Q: What does DFT (r2SCAN) give for BaAl$_{2}$O(BO$_{3}$)$_{2}$ (space group R32, No. 155)?
A: The band center of the strongest IR absorption is 1283 1/cm, the I$_{IR}$ of the strongest band is 5189 km/mol, the total IR intensity is 9351 km/mol and the highest polar longitudinal optical phonon frequency is 1407 1/cm.

Q: What does DFT (r2SCAN) give for BaAg$_{2}$F$_{4}$ (space group I4$_{1}$/a, No. 88)?
A: The band center of the strongest IR absorption is 330 1/cm, the I$_{IR}$ of the strongest band is 331 km/mol, the total IR intensity is 1251 km/mol and the highest polar longitudinal optical phonon frequency is 376 1/cm.

Task: estimate the DFT (r2SCAN) result for cubic spinel Ge$_{3}$N$_{4}$.
Answer: band center of the strongest IR absorption 480 1/cm, I$_{IR}$ of the strongest band 6897 km/mol, total IR intensity 9089 km/mol and highest polar longitudinal optical phonon frequency 815 1/cm

Task: estimate the r2SCAN+rVV10 and r2SCAN result for Ba$_{3}$Sr$_{2}$CaTe$_{6}$ (space group C2/m, No. 12).
Answer: band center of the strongest IR absorption 119 1/cm, I$_{IR}$ of the strongest band 409 km/mol, total IR intensity 2030 km/mol and highest polar longitudinal optical phonon frequency 178 1/cm

Q: What does DFT (r2SCAN) give for PrY$_{3}$S$_{6}$ (space group P2$_{1}$/m, No. 11)?
A: The band center of the strongest IR absorption is 193 1/cm, the I$_{IR}$ of the strongest band is 1014 km/mol, the total IR intensity is 5537 km/mol and the highest polar longitudinal optical phonon frequency is 362 1/cm.

Q: What does DFT (r2SCAN) give for CaTi(PO$_{4}$)$_{2}$ (space group C2/c, No. 15)?
A: The band center of the strongest IR absorption is 916 1/cm, the I$_{IR}$ of the strongest band is 2751 km/mol, the total IR intensity is 14201 km/mol and the highest polar longitudinal optical phonon frequency is 1208 1/cm.

Task: estimate the DFT (r2SCAN) result for RbBF$_{4}$ (space group Pnma, No. 62).
Answer: band center of the strongest IR absorption 1017 1/cm, I$_{IR}$ of the strongest band 619 km/mol, total IR intensity 1979 km/mol and highest polar longitudinal optical phonon frequency 1170 1/cm

Task: estimate the DFT (r2SCAN) result for kesterite Ag₂ZnGeS₄ (space group I4̄, No. 82).
Answer: band center of the strongest IR absorption 287 1/cm, I$_{IR}$ of the strongest band 578 km/mol, total IR intensity 2001 km/mol and highest polar longitudinal optical phonon frequency 396 1/cm